DFT results

## Hf4NbC4 (No. 87), molybdenum dopant on a niobium site, 1 in 4
PBEsol results
substitution energy: 0.75 eV

## Ba2AgSi (R3m), (11-20) surface, 4.6 Å film
HSE06 results
calculated E_g: 0.00 eV

## Cs2AgNbSe4 (No. 70), tungsten dopant on a niobium site, 1 in 4
HSE06 results
calculated maximum gap around the Fermi energy: 1.365 eV
calculated energy separation between the highest filled and lowest empty states: 1.034 eV
total magnetization of the cell: 1 Bohr magnetons
largest atomic spin magnetic moment: 0.717 Bohr magnetons

## Ba2ZnSn (Fm-3m)
PBEsol results
Voigt–Reuss–Hill shear modulus: 16.82 GPa
Hill-averaged Young's modulus: 42.06 GPa
stiffness matrix element C11: 43.93 GPa
stiffness matrix element C12: 20.13 GPa
stiffness matrix element C44: 21.21 GPa
ν_H: 0.250

## GeSi8C (No. 44), arsenic dopant on a silicon site (site 5 of 8), 1 in 40
OFR2 results
remark: doubtful: it includes the strain energy of another functional's geometry
substitution energy: 0.36 eV

## RhCu8 (No. 139)
r²SCAN results
enthalpy of formation: 0.01 eV per atom

## Sc4Rh2CuZn(10-10) surface (No. 166), 3.9 Å film
MACE-MPA-0 (machine-learned potential) results
specific surface energy: 1.29 J m⁻²

## K2Li2HfSe4 (C2/m), (010) surface, 8.0 Å film
r²SCAN results
ionization potential: 4.54 eV

## Sr3Al2As4 (C2/c), Ga substituting for Al, 1 in 8
r2SCAN+rVV10 results
remark: doubtful: it includes the strain energy of another functional's geometry
substitution energy: 0.51 eV

## Lu2TiO5(001) surface (No. 63), 5.1 Å film
HSE03 results
calculated E_g: 3.62 eV

## Ra2Sn(311) surface (No. 225), 10.2 Å film
HSE06 results
remark: doubtful: this k-mesh is coarse for a metal
electron work function: 2.31 eV

## Cd2ZnS2Te (Cm), (010) surface, 6.2 Å film
r²SCAN results
ionization potential: 5.86 eV